GGA-PBEsol gives Zn4SnTe5 (space group R-3m) an enthalpy of formation of -0.19 eV atom⁻¹.

r²SCAN predicts that In4YLa3 (space group P4/mmm) has an enthalpy of formation of -0.65 eV atom⁻¹.

MACE-MPA-0 (machine-learned potential) gives Sr2ZrBiO6 (space group P21/c) an enthalpy of formation of -2.69 eV atom⁻¹.

LDA gives NiCo2Mn (space group I-4m2) an enthalpy of formation of 0.03 eV atom⁻¹.

r2SCAN+rVV10 gives Ni2Sc2Ge3 (space group Cmcm) (remark: doubtful: it includes the strain energy of another functional's geometry) an enthalpy of formation of -0.74 eV atom⁻¹.

r²SCAN predicts that Ti2CoNi (space group I4/mmm) has an enthalpy of formation of -0.15 eV atom⁻¹.

PBE+U gives Co2Na2O3F2 (space group C2) an enthalpy of formation of -1.87 eV atom⁻¹.

PET-OMAD-S+D3(BJ) (machine-learned potential) predicts that In4GeP2Te (space group I-42m) has an enthalpy of formation of -0.07 eV atom⁻¹.

r²SCAN predicts that Fe2YLaCSi2 (space group Cm) has an enthalpy of formation of -0.54 eV atom⁻¹.

MACE-MPA-0 (machine-learned potential) predicts that Sc2Se (space group P-3m1) (remark: doubtful: it includes the strain energy of another functional's geometry) has an enthalpy of formation of -0.99 eV atom⁻¹.

r2SCAN-L predicts that Bi2ScLi3 (space group P-3m1) (remark: doubtful: it includes the strain energy of another functional's geometry) has an enthalpy of formation of -0.63 eV atom⁻¹.

SevenNet-0 (machine-learned potential) predicts that Co8Nb (space group I4/mmm) has an enthalpy of formation of -0.06 eV atom⁻¹.

SevenNet-0 (machine-learned potential) predicts that CoCaSb2 (space group P4/nmm) has an enthalpy of formation of -0.46 eV atom⁻¹.

PET-OMat-S (machine-learned potential) gives RhFeCaP2 (space group F222) (ordered F222 structure) an enthalpy of formation of -0.91 eV atom⁻¹.

BLYP gives PtB2SiO6 (space group R-3) (remark: doubtful: it includes the strain energy of another functional's geometry) an enthalpy of formation of -1.78 eV atom⁻¹.

r²SCAN predicts that PtPb2O2F2 (space group I4/mmm) has an enthalpy of formation of -1.47 eV atom⁻¹.

r²SCAN gives Al6NiCo5 (space group Cmmm) an enthalpy of formation of -0.57 eV atom⁻¹.

WC gives TaInO4 (space group C2) (remark: doubtful: it includes the strain energy of another functional's geometry) an enthalpy of formation of -2.42 eV atom⁻¹.

HSE06 gives WTiAs2 (space group Pmc2_1) (remark: doubtful: it includes the strain energy of another functional's geometry) an enthalpy of formation of -0.56 eV atom⁻¹.

TPSS gives Cs3O4F (space group I4/mmm) (remark: doubtful: it includes the strain energy of another functional's geometry) an enthalpy of formation of -1.20 eV atom⁻¹.

PET-OMat-S (machine-learned potential) predicts that Co2Fe3 (space group I4/mmm) has an enthalpy of formation of -0.01 eV atom⁻¹.

SevenNet-l3i5 (machine-learned potential) gives BaHfAs2 (space group P63/mmc) an enthalpy of formation of -1.06 eV atom⁻¹.

mBEEF gives Hg4Pb3STe6 (space group R3m) (remark: doubtful: it includes the strain energy of another functional's geometry) an enthalpy of formation of -0.25 eV atom⁻¹.

r²SCAN predicts that K2H4CoS2O10 (space group P-1) has an enthalpy of formation of -1.58 eV atom⁻¹.